DFT results

We ran PET-OMAD-S (machine-learned potential) on Sn2Hf6Ge [P-62m] (remark: without LO-TO splitting) and found that its maximum zone-center phonon frequency (no LO-TO splitting) is 272 cm-1.
We ran r²SCAN+rVV10 on Ni4TiZr3Ge4 [P-43m] and found that its enthalpy of formation is -0.83 eV/atom.
When an isolated sheet of VTi3Te8 [R-3m] (1 monolayer) is calculated with rVV10, the energy of cleavage is 0.42 J/m².
We ran r2SCAN on the (010) facet of HgCd2SSe2 [Cmc21] (3.7 Å thick layer) and found that its E_surf is 0.25 J/m².
We ran PET-OMat-S (machine-learned potential) on a v_Fe⁰ center in Fe3VTa2 [P63/mmc] (36 atoms per supercell, pure elements as reference) and found that its formation energy E_f is 2.02 eV.
When a neutral Zn vacancy (4-fold site) in Sr2Au4AgZn3 [P-4m2] (30-atom cell, from the pure elements) is calculated with r²SCAN+SOC (remark: doubtful: it includes the strain energy of another functional's geometry), the formation energy E_f is 0.79 eV.
We ran r²SCAN+D3(BJ)-ATM on an isolated sheet of InSbS2Se [P21/m] (1 monolayer) and found that its calculated minimum direct band gap is 1.858 eV.
When GaAlIn2Se6 [P1] is calculated with PBEsol, the average volume per atom is 26.5 Å^3/atom.
When the (10-10) facet of Sn6In2CuAu3 [P-3m1] (7.6 Å thick layer) is calculated with r²SCAN+D3(BJ), the near-Fermi-level density of states (DOS, window half-width ≈ 0.2 eV) is 0.320 states/eV per atom.
We ran r²SCAN+SOC on Al6Zn3La2 [P-62m] and found that its enthalpy of formation is -0.42 eV/atom.
When the (11-20) facet of CdAgNaSe2 [P3m1] (8.7 Å thick layer) is calculated with r2SCAN, the calculated energy band gap is 1.62 eV.
We ran HSE06 on a Ti_Mo⁰ center in AlMoTiN [P-3m1] (calculated in a cell of 32 atoms) and found that its near-Fermi-level density of states (DOS, window half-width ≈ 0.4 eV) is 0.398 states/eV per atom.
We ran TPSS on a Ge_Si⁰ center (site 3 of 5) in Sn3Ge4Si5 [Pm] (24 atoms per supercell, pure elements as reference) (remark: doubtful: it includes the strain energy of another functional's geometry) and found that its formation energy E_f is -0.05 eV.
We ran BEEF-vdW on a neutral Al vacancy (next to 9 Al, 1 Rh and 1 Ru) in RuRhAl12 [Amm2] (28-atom cell, from the pure elements) (remark: doubtful: it includes the strain energy of another functional's geometry) and found that its formation energy E_f is 0.62 eV.
We ran r2SCAN on Cr3TaS8 [R-3m] and found that its lattice constant a is 6.918 Å and its c is 16.44 Å.
We ran HSE06 on the (110) facet of ZnFe [P4/mmm] (7.1 Å thick layer) (remark: doubtful: the cells may be in different spin or electronic states, so their differences needn't come from the stated change) and found that its near-Fermi-level density of states (DOS, window half-width ≈ 0.2 eV) is 0.343 states/eV per atom, its spin polarization ratio near the Fermi energy is -22.47 % and its maximum site-projected spin moment is 3.163 Bohr magnetons.
We ran HISS on the (100) facet of Ni4Co3Mo [I4/mmm] (6.9 Å thick layer) and found that its near-Fermi-level density of states (DOS, window half-width ≈ 0.2 eV) is 0.192 states/eV per atom, its spin polarization ratio near the Fermi energy is 48.86 % and its maximum site-projected spin moment is 2.310 Bohr magnetons.
When a H_i⁰ center in C14 WBe2 [P63/mmc] (calculated in a cell of 36 atoms) is calculated with r2SCAN, the near-Fermi-level density of states (DOS, window half-width ≈ 0.4 eV) is 0.191 states/eV per atom.
We ran HISS on the (100) facet of FeRu2V5 [I4/mmm] (8.3 Å thick layer) and found that its near-Fermi-level density of states (DOS, window half-width ≈ 0.2 eV) is 0.543 states/eV per atom.
When Pd substituting for Pt in Ir2Pt [I4/mmm] (1 in 9) is calculated with PBEsol+DMFT, the largest lasting magnetic moment of any d shell in the paramagnetic regime is 0.069 Bohr magnetons and the maximum instantaneous local moment of a d shell is 0.819 Bohr magnetons.
We ran HISS on a Pb_Al center (3-fold site) in Al2Hf2Si2C5 [R3m] (substitution level 1/8) and found that its near-Fermi-level density of states (DOS, window half-width ≈ 0.4 eV) is 0.131 states/eV per atom.
We ran r2SCAN on a Zr_Mn center in AlMn [P4/mmm] (substitution level 1/16) (remark: doubtful: it includes the strain energy of another functional's geometry) and found that its energy of substitution is 0.55 eV.
When Cd2HfSnO6 [R3] is calculated with r²SCAN+D3(BJ), the calculated largest eigenvalue gap in the neighborhood of the Fermi level is 2.641 eV and the calculated energy separation between the highest filled and lowest empty states is 2.641 eV.
We ran r²SCAN+rVV10 on a Ca_Lu center in LuO2 [C2/m] (substitution level 1/8) and found that its energy of substitution is 3.80 eV.
We ran HSE06 on the (010) facet of Co3Fe2Mn [Cmmm] (12.0 Å thick layer) (remark: doubtful: it includes the strain energy of another functional's geometry) and found that its E_surf is 1.75 J/m².
When the (110) facet of Pt4Ta [I4/m] (13.3 Å thick layer) is calculated with r2SCAN, the work function φ is 4.97 eV.
When a neutral Hf vacancy in HfZrAl4 [F-43m] (24-atom cell, from the pure elements) is calculated with HSE06 (remark: doubtful: it includes the strain energy of another functional's geometry), the formation energy E_f is 2.85 eV.
When a neutral Ga vacancy (next to 1 N) in Ga3BNP3 [Amm2] (32-atom cell, from the pure elements) is calculated with vdW-DF3-opt2 (remark: doubtful: it includes the strain energy of another functional's geometry), the formation energy E_f is 3.14 eV.
When the (11-20) surface of RbNiInCl6 [P312] (9.5 Å film) is calculated with r2SCAN, the E_surf is 0.25 J/m².
We ran optB88-vdW on the (110) facet of W3Ta5 [P4/mmm] (6.8 Å thick layer) and found that its calculated energy band gap is 0.00 eV.
We ran r2SCAN on In2Ag2SSe3 [C2] and found that its bulk modulus is 48 GPa.
When Si5C2Sn3 [Cm] is calculated with HSE06, the near-Fermi-level density of states (DOS, window half-width ≈ 0.4 eV) is 0.182 states/eV per atom.